Relaxed structures from a DFT study of an O vacancy near the interface of amorphous HfO2 on amorphous SiO2 (model 2)

They can include metastable forms and reference structures, such as a clean host or a free molecule. Learned potentials proposed many of the starting structures, and made any amorphous part.

A reaction's end (H2Hf40O149Si35), relaxed in r2SCAN:
226
Lattice="11 0 0 0 11 0 0 0 24.807" pbc="T T T"
Hf 7.718 1.776 0.302
O 4.951 9.362 0.388
O 2.421 9.881 0.401
O 7.247 8.034 0.478
Hf 1.406 0.728 0.652
O 0.743 7.662 0.686
O 8.71 3.342 1.031
Hf 6.632 4.512 1.078
O 5.319 6.174 1.136
Hf 8.605 9.287 1.286
O 4.529 3.848 1.421
Hf 10.525 4.208 1.469
Hf 4.508 1.868 1.607
O 0.287 2.223 1.603
Hf 3.363 5.555 1.615
O 8.226 0.243 1.712
Hf 5.397 8.047 1.81
O 3.367 7.761 1.935
O 6.513 2.287 1.988
O 1.548 4.507 2.142
Hf 1.544 8.705 2.131
O 0.653 10.667 2.207
O 9.899 8.541 2.481
O 2.734 1.262 2.568
O 7.377 5.284 2.655
O 6.819 9.244 2.813
O 5.094 0.328 2.886
O 10.237 5.514 2.973
Hf 7.05 0.398 3.347
Hf 0.658 1.415 3.503
O 1.148 7.267 3.566
O 3.252 5.675 3.659
O 5.396 7.233 3.9
Hf 1.248 5.192 4.005
Hf 10.103 7.325 4.014
O 2.283 9.662 4.125
Hf 3.594 0.222 4.302
O 10.995 3.228 4.33
Hf 7.171 5.56 4.541
O 10.182 0.794 4.732
O 7.54 1.818 4.673
O 8.226 7.335 4.768
O 7.873 10.174 4.893
O 1.964 1.373 5.022
O 4.446 1.932 5.05
O 5.488 4.466 4.978
Hf 6.458 8.627 4.995
O 10.711 8.92 5.233
O 4.975 10.032 5.226
O 8.107 4.106 5.395
Hf 4.239 6.047 5.402
O 10.959 6.004 5.477
Hf 9.434 2.629 5.632
O 2.398 4.577 5.652
Hf 6.169 2.726 5.942
Hf 1.647 8.995 5.928
O 6.258 6.692 6.126
Hf 9.468 10.4 6.088
Hf 2.902 2.773 6.208
O 3.041 7.53 6.183
O 2.806 10.468 6.782
O 6.034 0.962 7.011
O 6.324 8.942 7.029
O 8.911 1.117 7.071
O 4.53 3.209 7.243
O 10.012 3.828 7.204
Hf 0.073 5.584 7.378
O 0.316 10.16 7.429
O 8.908 8.965 7.478
Hf 4.859 10.298 7.472
O 4.378 5.754 7.645
O 7.148 3.324 7.736
O 0.977 7.579 7.714
O 1.84 2.228 7.778
Hf 7.469 7.394 7.757
O 9.378 6.484 8.011
O 1.834 5.075 8.258
Hf 2.958 6.912 8.327
Hf 1.694 0.25 8.6
Hf 7.292 1.288 8.678
Hf 10.459 8.618 8.71
O 3.918 8.704 8.722
Hf 5.334 4.217 8.806
O 7 5.602 8.796
Hf 8.714 4.344 8.921
O 3.622 0.555 9.008
O 6.114 10.597 9.038
Hf 1.499 3.454 9.508
O 10.706 4.633 9.49
O 8.815 2.471 9.628
O 7.313 8.123 9.563
O 0.517 1.588 9.734
O 5.855 2.382 9.652
O 3.527 3.527 9.979
O 1.687 9.638 9.983
O 10.218 10.072 10.127
O 8 0.215 10.399
O 2.931 6.841 10.386
O 10.719 7.457 10.368
O 5.218 5.374 10.52
Hf 4.363 1.463 10.741
Hf 9.835 1.04 10.824
O 8.646 5.471 10.789
Hf 3.504 8.822 10.772
Hf 6.581 9.684 10.756
Hf 6.821 6.562 10.979
O 5.311 8.036 11.141
O 1.495 4.56 11.248
O 4.648 10.454 11.216
Hf 10.621 5.472 11.399
Hf 3.482 5.097 11.624
O 2.632 1.723 11.745
Hf 0.277 9.015 11.655
O 9.978 3.396 11.91
O 7.721 8.37 12.011
O 0.327 0.479 12.214
O 5.776 1.617 12.164
O 2.155 9.069 12.588
H 6.93 10.499 12.634
O 8.53 1.425 12.661
O 0.38 7.084 12.676
Si 1.603 1.244 12.896
O 4.731 4.122 12.88
O 6.501 6.047 12.853
Si 6.948 0.945 12.953
Si 8.904 3.013 13.042
O 7.455 3.667 13.008
O 9.889 9.364 12.973
O 2.755 6.054 13.247
Si 6.164 4.6 13.449
Si 8.485 8.706 13.4
O 0.303 4.968 13.719
O 1.155 2.488 13.834
Si 1.288 6.305 13.805
O 2.364 0.249 13.939
Si 2.277 9.664 14.133
O 8.619 7.333 14.251
H 7.803 9.644 14.284
O 6.786 1.021 14.548
O 9.649 3.097 14.481
Si 0.208 3.558 14.549
O 3.59 8.968 14.731
O 6.261 4.566 15.067
O 1.04 9.352 15.161
O 1.292 6.843 15.338
O 5.832 9.814 15.684
Si 5.987 0.405 15.799
Si 8.718 7.109 15.846
O 4.501 1.054 15.935
O 0.679 3.919 16.042
O 8.648 5.496 16.016
Si 4.53 8.912 16.028
Si 0.638 8.105 16.142
Si 7.273 4.672 16.315
O 5.001 7.404 16.324
O 10.064 7.847 16.303
O 7.545 7.73 16.78
O 7.689 3.233 16.884
O 2.572 2.452 16.983
O 6.801 0.783 17.144
Si 4.007 1.819 17.285
O 3.769 9.486 17.328
Si 1.313 3.356 17.408
Si 6.189 7.047 17.375
O 6.447 5.466 17.466
O 5.21 2.828 17.699
O 1.088 8.326 17.686
Si 6.747 2.28 17.771
O 0.118 2.565 18.185
O 1.877 4.484 18.443
O 3.877 0.809 18.538
O 5.77 7.588 18.813
Si 3.616 10.243 18.75
Si 0.884 9.063 19.132
O 10.585 10.034 19.247
O 7.286 2.222 19.263
O 2.139 10.041 19.319
O 9.538 4.288 19.515
Si 10.534 2.994 19.639
O 4.649 9.687 19.849
Si 2.026 4.361 20.067
O 8.161 10.841 20.135
Si 5.316 8.268 20.191
Si 8.101 1.427 20.389
O 9.675 1.845 20.353
O 0.821 8.051 20.389
Si 9.497 9.968 20.448
O 3.477 3.804 20.508
O 7.834 6.195 20.529
O 9.094 8.419 20.484
O 0.833 3.357 20.552
Si 9.04 5.146 20.803
O 1.844 5.777 20.776
O 4.351 7.291 21.045
O 6.606 8.531 21.106
O 10.291 6.013 21.28
Si 7.938 7.648 21.26
Si 0.705 6.762 21.352
O 5.946 4.077 21.563
O 7.349 1.844 21.755
Si 4.364 3.936 21.855
O 10.047 10.378 21.91
O 8.542 4.152 21.98
Si 7.179 3.359 22.333
O 4.209 2.48 22.609
Si 4.34 6.889 22.625
O 3.937 5.292 22.661
O 8.27 7.518 22.842
O 0.921 7.069 22.912
O 3.885 10.749 23.17
O 5.803 6.974 23.282
O 3.489 8.082 23.373
Si 9.981 10.831 23.457
Si 4.238 1.257 23.65
O 0.4 0.497 23.837
O 8.84 0.934 23.769
O 6.868 3.242 23.92
Si 7.247 7.01 23.99
Si 3.682 9.467 24.218
Si 0.969 6.468 24.428
O 9.627 9.616 24.479
O 7.649 5.604 24.591
O 5.526 1.195 24.674
O 10.878 5.279 24.695
O 2.429 5.844 24.737
O 3.122 1.669 24.801

A reaction's end (Hf40O149Si35), relaxed in r2SCAN:
224
Lattice="11 0 0 0 11 0 0 0 24.807" pbc="T T T"
O 3.128 1.681 0
Hf 7.727 1.78 0.309
O 4.972 9.399 0.443
O 7.251 8.043 0.485
O 2.437 9.905 0.455
Hf 1.411 0.742 0.674
O 0.755 7.686 0.687
O 8.726 3.345 1.036
Hf 6.646 4.512 1.103
O 5.335 6.175 1.162
Hf 8.615 9.287 1.292
O 4.539 3.849 1.426
Hf 10.539 4.214 1.466
Hf 4.524 1.87 1.612
O 0.294 2.226 1.627
Hf 3.374 5.556 1.622
O 8.234 0.241 1.721
Hf 5.409 8.047 1.839
O 6.526 2.298 1.989
O 3.378 7.766 1.95
O 1.558 4.505 2.147
Hf 1.55 8.71 2.149
O 0.656 10.672 2.229
O 9.91 8.537 2.487
O 2.753 1.261 2.576
O 7.378 5.25 2.703
O 6.835 9.237 2.842
O 5.12 0.334 2.9
O 10.245 5.502 2.977
Hf 7.073 0.384 3.368
Hf 0.663 1.405 3.531
O 1.155 7.259 3.577
O 3.263 5.679 3.656
O 5.413 7.223 3.922
Hf 1.26 5.181 4.011
Hf 10.109 7.318 4.019
O 2.292 9.655 4.147
Hf 3.614 0.213 4.301
O 0.009 3.216 4.361
Hf 7.182 5.546 4.588
O 7.546 1.806 4.695
O 10.196 0.776 4.764
O 8.236 7.321 4.772
O 7.885 10.164 4.924
O 1.987 1.344 5.031
O 5.497 4.449 5.03
Hf 6.471 8.62 5.026
O 4.466 1.905 5.081
O 4.973 10.011 5.247
O 10.714 8.902 5.25
Hf 4.248 6.031 5.399
O 8.091 4.08 5.459
O 10.958 5.981 5.479
O 2.438 4.549 5.625
Hf 9.442 2.609 5.658
Hf 1.648 8.978 5.943
Hf 6.179 2.697 5.985
Hf 9.477 10.381 6.135
Hf 2.91 2.752 6.223
O 6.268 6.714 6.157
O 3.037 7.503 6.182
O 2.815 10.43 6.838
O 6.061 0.924 7.054
O 8.918 1.113 7.093
O 6.346 8.976 7.069
O 9.996 3.815 7.229
O 4.53 3.136 7.296
Hf 0.042 5.575 7.382
O 0.313 10.148 7.438
O 8.931 8.952 7.537
Hf 4.854 10.276 7.506
O 4.385 5.695 7.631
O 1.783 2.19 7.74
O 0.977 7.549 7.718
O 7.114 3.302 7.808
Hf 7.462 7.408 7.816
O 9.363 6.473 8.052
O 1.817 5.027 8.198
Hf 2.963 6.855 8.296
Hf 1.68 0.217 8.618
Hf 7.304 1.278 8.732
O 3.927 8.635 8.737
Hf 5.327 4.174 8.844
O 6.992 5.594 8.84
Hf 10.499 8.588 8.763
O 3.582 0.644 9.034
Hf 8.705 4.343 8.961
O 5.965 10.693 9.168
Hf 1.492 3.432 9.465
O 10.706 4.631 9.498
O 7.204 8.138 9.587
O 8.835 2.461 9.651
O 0.545 1.56 9.753
O 5.909 2.382 9.844
O 3.509 3.505 9.938
O 1.668 9.547 9.94
O 10.257 10.018 10.19
O 8.097 0.121 10.256
O 2.887 6.7 10.345
O 10.711 7.43 10.422
O 5.189 5.377 10.521
Hf 4.408 1.313 10.744
Hf 9.852 0.994 10.8
O 8.643 5.459 10.817
Hf 3.401 8.661 10.793
Hf 6.418 9.717 10.84
Hf 6.796 6.556 10.991
O 1.48 4.471 11.247
O 5.258 8.011 11.232
O 4.367 10.349 11.177
Hf 10.623 5.42 11.419
Hf 3.469 4.973 11.6
Hf 0.236 8.99 11.739
O 2.742 1.696 11.805
O 9.98 3.369 11.922
O 7.663 8.403 12.006
O 6.25 0.485 12.087
O 0.43 0.351 12.175
O 2.142 8.971 12.615
O 8.759 1.278 12.699
O 4.774 3.864 12.715
O 0.376 7.014 12.722
O 6.524 5.882 12.835
Si 1.659 1.166 12.889
O 7.433 3.453 12.936
Si 8.923 2.911 13.041
O 9.864 9.303 13.089
Si 7.421 0.359 13.187
O 2.775 5.943 13.241
Si 8.279 9.13 13.311
Si 6.162 4.407 13.356
O 0.34 4.886 13.738
O 1.119 2.378 13.826
Si 1.313 6.225 13.821
O 2.429 0.19 13.94
Si 2.345 9.606 14.132
O 9.635 3.078 14.494
O 6.945 1.042 14.572
Si 0.214 3.476 14.556
O 7.94 8.242 14.615
O 3.709 8.97 14.682
O 6.138 4.374 14.98
O 1.122 9.3 15.17
O 1.324 6.784 15.349
O 8.325 5.791 15.639
O 5.917 9.914 15.729
Si 6.103 0.504 15.834
O 4.625 1.169 15.943
Si 8.492 7.405 15.874
Si 4.627 8.973 15.998
O 0.696 3.82 16.05
O 10.025 7.822 16.055
Si 0.611 8.053 16.095
Si 7.166 4.756 16.158
O 5.148 7.489 16.295
O 7.745 3.405 16.833
O 2.654 2.47 17.035
O 6.928 0.913 17.16
O 7.61 7.766 17.196
Si 4.106 1.867 17.323
O 3.79 9.503 17.27
Si 1.356 3.331 17.434
O 6.36 5.471 17.366
Si 6.167 7.053 17.481
O 0.943 8.271 17.671
Si 6.862 2.423 17.765
O 5.292 2.882 17.773
O 0.18 2.537 18.239
O 1.888 4.497 18.447
O 3.968 0.797 18.527
Si 3.609 10.244 18.698
O 5.536 7.416 18.89
Si 0.839 9.076 19.093
O 7.452 2.359 19.241
O 2.094 10.075 19.17
O 10.55 10.053 19.239
O 9.614 4.3 19.54
Si 10.599 2.999 19.687
O 4.565 9.637 19.838
Si 2.058 4.398 20.071
O 8.162 10.905 20.134
Si 5.205 8.221 20.234
Si 8.153 1.492 20.393
O 9.74 1.864 20.427
O 0.831 8.105 20.388
O 3.514 3.858 20.514
O 7.853 6.197 20.49
O 9.049 8.457 20.484
Si 9.475 9.997 20.451
O 0.896 3.376 20.591
Si 9.072 5.17 20.802
O 1.849 5.822 20.752
O 6.549 8.49 21.063
O 4.246 7.315 21.154
Si 7.905 7.646 21.236
O 10.298 6.07 21.285
Si 0.72 6.806 21.345
O 5.954 4.124 21.601
O 7.356 1.894 21.737
Si 4.374 3.951 21.882
O 10.046 10.384 21.912
O 8.559 4.192 21.988
Si 7.197 3.398 22.345
O 4.22 2.475 22.601
O 3.921 5.276 22.722
Si 4.3 6.881 22.717
O 8.23 7.516 22.821
O 0.949 7.088 22.91
O 3.892 10.744 23.201
O 5.786 6.967 23.319
O 3.481 8.078 23.488
Si 9.983 10.832 23.461
Si 4.243 1.263 23.657
O 8.841 0.936 23.768
O 0.403 0.489 23.859
O 6.89 3.254 23.931
Si 7.242 7.011 24.001
Si 3.697 9.485 24.28
Si 0.978 6.49 24.431
O 9.623 9.613 24.477
O 7.662 5.616 24.617
O 5.536 1.209 24.675
O 10.884 5.302 24.697
O 2.431 5.855 24.752

A reaction's end (H2Hf40O149Si35), relaxed in HSE06:
226
Lattice="11 0 0 0 11 0 0 0 24.807" pbc="T T T"
Hf 7.74 1.778 0.291
O 4.973 9.397 0.449
O 2.444 9.899 0.446
O 7.247 8.038 0.483
Hf 1.422 0.735 0.666
O 0.766 7.679 0.682
O 8.744 3.331 1.026
Hf 6.65 4.498 1.11
O 5.34 6.162 1.178
Hf 8.62 9.283 1.264
O 4.539 3.841 1.426
Hf 10.55 4.208 1.457
Hf 4.535 1.865 1.597
O 0.309 2.218 1.623
Hf 3.378 5.548 1.622
O 8.224 0.229 1.705
Hf 5.412 8.037 1.838
O 3.386 7.759 1.947
O 6.534 2.307 1.955
O 1.564 4.5 2.144
Hf 1.564 8.703 2.141
O 0.671 10.666 2.221
O 9.892 8.53 2.475
O 2.766 1.249 2.566
O 7.382 5.221 2.712
O 6.825 9.233 2.843
O 5.135 0.355 2.908
O 10.259 5.495 2.971
Hf 7.085 0.368 3.365
Hf 0.669 1.399 3.521
O 1.15 7.259 3.562
O 3.258 5.678 3.654
O 5.419 7.212 3.923
Hf 1.258 5.178 4.003
Hf 10.111 7.316 4.005
O 2.303 9.65 4.148
Hf 3.622 0.211 4.295
O 0.007 3.203 4.348
Hf 7.179 5.534 4.589
O 7.542 1.794 4.687
O 10.196 0.773 4.751
O 8.236 7.305 4.763
O 7.889 10.15 4.914
O 1.994 1.342 5.019
O 5.492 4.443 5.03
Hf 6.473 8.611 5.023
O 4.464 1.894 5.092
O 10.723 8.902 5.236
O 4.976 10.005 5.248
Hf 4.245 6.02 5.398
O 8.068 4.058 5.469
O 10.962 5.982 5.466
Hf 9.438 2.599 5.645
O 2.438 4.535 5.612
Hf 1.652 8.973 5.94
Hf 6.178 2.689 5.987
O 6.269 6.707 6.15
Hf 9.483 10.376 6.119
Hf 2.913 2.743 6.22
O 3.026 7.487 6.183
O 2.816 10.424 6.842
O 6.066 0.919 7.06
O 8.923 1.106 7.074
O 6.34 8.962 7.071
O 9.998 3.808 7.212
O 4.533 3.133 7.289
Hf 0.039 5.564 7.366
O 0.318 10.132 7.434
O 8.938 8.931 7.501
Hf 4.856 10.271 7.505
O 4.38 5.688 7.628
O 1.797 2.172 7.742
O 0.966 7.539 7.715
O 7.107 3.293 7.819
Hf 7.468 7.398 7.807
O 9.353 6.445 8.028
O 1.812 5.021 8.182
Hf 2.955 6.843 8.29
Hf 1.679 0.207 8.623
Hf 7.302 1.277 8.735
O 3.906 8.629 8.724
Hf 10.486 8.581 8.748
Hf 5.318 4.162 8.848
O 6.984 5.592 8.837
Hf 8.706 4.336 8.947
O 3.576 0.613 9.054
O 5.963 10.691 9.172
Hf 1.492 3.429 9.454
O 10.709 4.621 9.481
O 8.838 2.451 9.643
O 7.296 8.132 9.587
O 0.552 1.561 9.748
O 5.899 2.366 9.844
O 3.501 3.514 9.934
O 1.684 9.535 9.961
O 8.112 0.108 10.24
O 10.288 10.029 10.159
O 2.894 6.694 10.341
O 10.709 7.432 10.405
O 5.195 5.352 10.528
Hf 9.858 0.989 10.794
Hf 4.43 1.266 10.753
O 8.655 5.449 10.78
Hf 3.416 8.654 10.775
Hf 6.455 9.696 10.823
Hf 6.81 6.538 10.962
O 5.288 7.985 11.119
O 1.474 4.463 11.237
O 4.403 10.311 11.204
Hf 10.623 5.413 11.406
Hf 3.468 4.963 11.596
Hf 0.256 8.984 11.713
O 2.778 1.664 11.819
O 9.956 3.39 11.934
O 7.647 8.391 12.032
O 6.275 0.468 12.068
O 0.433 0.379 12.162
O 2.136 8.983 12.643
O 8.762 1.274 12.705
O 4.774 3.881 12.731
O 0.376 7.012 12.697
O 6.59 5.84 12.801
Si 1.661 1.177 12.885
O 7.425 3.413 12.999
O 9.866 9.322 13.031
Si 8.926 2.902 13.062
Si 7.424 0.352 13.187
O 2.764 5.945 13.23
Si 8.297 9.134 13.31
Si 6.168 4.401 13.364
H 5.258 8.16 13.633
O 0.332 4.904 13.743
O 1.141 2.418 13.789
Si 1.308 6.24 13.81
H 5.739 7.625 13.802
O 2.374 0.205 13.972
Si 2.265 9.627 14.166
O 9.661 3.063 14.501
Si 0.231 3.488 14.547
O 6.903 1.009 14.563
O 8.027 8.275 14.643
O 3.583 9.008 14.814
O 6.111 4.427 14.986
O 1.008 9.321 15.161
O 1.312 6.819 15.329
O 8.297 5.809 15.663
O 5.872 9.902 15.748
Si 6.079 0.488 15.84
Si 8.49 7.413 15.915
O 4.607 1.154 15.982
O 0.727 3.823 16.036
Si 0.595 8.062 16.114
Si 4.574 8.991 16.067
Si 7.134 4.781 16.173
O 10.023 7.774 16.174
O 5.079 7.501 16.359
O 7.716 3.423 16.823
O 6.929 0.916 17.143
O 2.654 2.465 17.059
O 7.568 7.787 17.199
Si 4.101 1.863 17.358
Si 1.362 3.339 17.43
O 6.333 5.49 17.385
O 3.802 9.533 17.365
Si 6.135 7.07 17.507
O 0.997 8.304 17.669
Si 6.859 2.42 17.754
O 5.292 2.876 17.784
O 0.173 2.558 18.223
O 1.891 4.502 18.444
O 3.957 0.826 18.589
Si 3.611 10.273 18.781
O 5.542 7.445 18.926
Si 0.856 9.076 19.104
O 7.466 2.349 19.219
O 10.554 10.036 19.232
O 2.097 10.083 19.246
O 9.619 4.309 19.541
Si 10.6 3.008 19.674
O 4.575 9.666 19.912
Si 2.059 4.394 20.065
O 8.179 10.905 20.126
Si 5.212 8.24 20.272
Si 8.164 1.491 20.375
O 9.747 1.868 20.406
O 0.828 8.086 20.381
Si 9.487 9.998 20.449
O 3.511 3.85 20.512
O 7.863 6.205 20.496
O 9.053 8.463 20.508
O 0.899 3.371 20.576
Si 9.076 5.174 20.802
O 1.849 5.812 20.752
O 6.558 8.493 21.099
O 4.254 7.317 21.171
O 10.301 6.065 21.294
Si 0.724 6.796 21.346
Si 7.912 7.647 21.253
O 5.95 4.106 21.594
O 7.367 1.893 21.716
Si 4.372 3.94 21.875
O 10.069 10.398 21.899
O 8.555 4.191 21.976
Si 7.199 3.39 22.33
O 4.215 2.465 22.592
O 3.927 5.265 22.716
Si 4.306 6.868 22.725
O 8.23 7.498 22.835
O 0.961 7.078 22.908
O 3.901 10.734 23.199
O 5.788 6.94 23.332
Si 9.995 10.834 23.448
O 3.497 8.069 23.496
Si 4.247 1.253 23.646
O 8.846 0.926 23.753
O 0.407 0.491 23.857
O 6.905 3.248 23.916
Si 7.242 6.994 24.011
Si 3.707 9.478 24.279
Si 0.99 6.484 24.428
O 9.632 9.612 24.457
O 7.669 5.609 24.635
O 5.54 1.208 24.658
O 10.901 5.297 24.695
O 3.138 1.67 24.798
O 2.441 5.85 24.75

A reaction's end (H2Hf40O149Si35), relaxed in HSE06:
226
Lattice="11 0 0 0 11 0 0 0 24.807" pbc="T T T"
O 3.138 1.656 0.008
Hf 7.739 1.767 0.304
O 4.957 9.354 0.408
O 2.434 9.872 0.413
O 7.25 8.027 0.488
Hf 1.424 0.718 0.668
O 0.766 7.649 0.695
O 8.735 3.325 1.038
Hf 6.646 4.495 1.101
O 5.334 6.157 1.17
Hf 8.617 9.276 1.279
O 4.542 3.835 1.441
Hf 10.546 4.196 1.483
Hf 4.528 1.857 1.613
O 0.308 2.209 1.625
Hf 3.377 5.54 1.637
O 8.229 0.225 1.714
Hf 5.408 8.034 1.825
O 6.532 2.283 1.976
O 3.383 7.749 1.953
Hf 1.564 8.693 2.139
O 1.563 4.497 2.162
O 0.675 10.655 2.221
O 9.894 8.527 2.485
O 2.755 1.245 2.58
O 7.391 5.247 2.683
O 6.819 9.235 2.829
O 5.117 0.341 2.912
O 10.26 5.5 2.989
Hf 7.072 0.38 3.361
Hf 0.671 1.399 3.521
O 1.152 7.263 3.573
O 3.255 5.671 3.679
O 5.414 7.215 3.921
Hf 1.255 5.184 4.019
Hf 10.114 7.32 4.02
O 2.299 9.655 4.146
Hf 3.612 0.215 4.315
O 0.001 3.207 4.342
Hf 7.176 5.545 4.562
O 7.543 1.8 4.686
O 10.195 0.782 4.754
O 8.235 7.315 4.77
O 7.888 10.155 4.902
O 1.982 1.363 5.032
O 5.492 4.458 5
Hf 6.472 8.613 5.01
O 4.453 1.919 5.078
O 10.723 8.912 5.245
O 4.985 10.018 5.245
O 8.09 4.077 5.425
Hf 4.247 6.034 5.42
O 10.97 6 5.487
Hf 9.438 2.613 5.644
O 2.406 4.558 5.658
Hf 1.657 8.986 5.942
Hf 6.177 2.714 5.963
O 6.273 6.685 6.143
Hf 9.476 10.386 6.105
Hf 2.913 2.761 6.224
O 3.038 7.513 6.203
O 2.815 10.452 6.808
O 6.041 0.955 7.035
O 6.341 8.932 7.042
O 8.916 1.104 7.077
O 10.019 3.816 7.211
O 4.54 3.203 7.256
Hf 0.071 5.572 7.386
O 0.325 10.15 7.443
O 8.933 8.941 7.496
Hf 4.873 10.286 7.49
O 4.377 5.742 7.658
O 0.976 7.564 7.731
O 1.853 2.212 7.796
O 7.145 3.314 7.767
Hf 7.478 7.385 7.782
O 9.366 6.443 8.016
O 1.832 5.064 8.265
Hf 2.958 6.898 8.338
Hf 1.704 0.239 8.616
Hf 7.291 1.286 8.702
Hf 10.481 8.621 8.736
O 3.922 8.689 8.732
Hf 5.334 4.204 8.826
O 6.996 5.593 8.819
Hf 8.715 4.34 8.933
O 3.621 0.531 9.043
O 6.123 10.587 9.054
Hf 1.499 3.446 9.517
O 10.708 4.623 9.499
O 8.825 2.458 9.636
O 7.337 8.111 9.589
O 5.85 2.371 9.672
O 0.531 1.579 9.754
O 3.523 3.514 10.003
O 1.681 9.606 9.989
O 10.228 10.07 10.151
O 8.005 0.212 10.415
O 2.94 6.835 10.397
O 10.719 7.455 10.388
O 5.218 5.36 10.538
Hf 9.839 1.033 10.838
Hf 4.368 1.445 10.768
O 8.65 5.463 10.794
Hf 3.512 8.815 10.773
Hf 6.593 9.672 10.772
Hf 6.822 6.552 10.995
O 5.318 8.026 11.135
O 4.665 10.437 11.237
O 1.495 4.554 11.252
Hf 10.622 5.461 11.408
Hf 3.482 5.087 11.637
Hf 0.278 9.003 11.68
O 2.645 1.687 11.78
O 9.967 3.406 11.934
O 7.703 8.364 12.046
O 0.33 0.463 12.229
O 5.789 1.603 12.176
O 2.154 9.06 12.608
H 6.953 10.493 12.649
O 8.54 1.422 12.678
O 0.379 7.062 12.692
Si 1.603 1.219 12.919
O 4.729 4.113 12.894
O 6.51 6.021 12.863
Si 6.961 0.939 12.966
O 9.883 9.339 12.989
Si 8.906 3.008 13.069
O 7.452 3.644 13.052
O 2.754 6.042 13.258
Si 8.473 8.709 13.428
Si 6.159 4.585 13.468
O 0.316 4.947 13.735
O 1.154 2.467 13.844
Si 1.29 6.286 13.819
O 2.346 0.228 13.973
Si 2.271 9.643 14.156
O 8.59 7.352 14.298
H 7.804 9.67 14.296
O 9.661 3.085 14.5
O 6.787 1.005 14.557
Si 0.218 3.54 14.564
O 3.587 8.958 14.755
O 6.241 4.561 15.084
O 1.036 9.322 15.179
O 1.29 6.823 15.35
O 5.833 9.805 15.695
Si 5.993 0.394 15.81
Si 8.705 7.104 15.883
O 4.51 1.042 15.955
O 8.621 5.492 16.032
Si 4.534 8.904 16.044
O 0.698 3.895 16.053
Si 0.636 8.078 16.161
Si 7.252 4.666 16.329
O 5.01 7.401 16.34
O 10.066 7.813 16.333
O 7.546 7.72 16.834
O 7.676 3.229 16.892
O 2.582 2.43 17.004
O 6.813 0.773 17.147
Si 4.014 1.798 17.307
O 3.78 9.474 17.347
Si 1.327 3.338 17.42
Si 6.182 7.035 17.401
O 6.428 5.455 17.48
O 5.215 2.802 17.726
O 1.091 8.303 17.701
Si 6.753 2.264 17.781
O 0.128 2.556 18.196
O 1.892 4.463 18.454
O 3.877 0.788 18.556
O 5.748 7.56 18.837
Si 3.622 10.224 18.769
Si 0.892 9.038 19.146
O 7.305 2.2 19.265
O 2.147 10.012 19.334
O 10.596 10.01 19.261
O 9.563 4.283 19.533
Si 10.551 2.985 19.649
O 4.655 9.671 19.866
Si 2.038 4.342 20.076
Si 5.316 8.253 20.211
O 8.184 10.831 20.156
Si 8.119 1.417 20.396
O 9.689 1.838 20.357
O 0.828 8.027 20.401
O 3.486 3.79 20.524
O 7.856 6.189 20.536
O 9.107 8.416 20.521
Si 9.518 9.959 20.468
O 0.851 3.335 20.559
Si 9.057 5.138 20.816
O 1.847 5.757 20.777
O 4.352 7.287 21.072
O 6.613 8.51 21.112
O 10.302 6.001 21.307
Si 7.947 7.635 21.276
Si 0.718 6.741 21.366
O 5.95 4.06 21.58
O 7.364 1.838 21.756
Si 4.37 3.923 21.869
O 10.081 10.379 21.918
O 8.546 4.144 21.983
Si 7.189 3.348 22.339
O 4.211 2.469 22.623
Si 4.344 6.878 22.645
O 3.945 5.281 22.669
O 0.948 7.041 22.923
O 8.262 7.498 22.857
O 3.897 10.738 23.186
O 5.803 6.954 23.306
O 3.503 8.074 23.394
Si 10 10.824 23.465
Si 4.248 1.246 23.66
O 8.851 0.915 23.772
O 0.41 0.494 23.859
O 6.892 3.231 23.927
Si 7.247 6.993 24.008
Si 3.695 9.459 24.234
Si 0.993 6.452 24.443
O 9.643 9.606 24.48
O 7.655 5.596 24.617
O 5.536 1.19 24.677
O 10.905 5.266 24.714
O 2.45 5.83 24.757
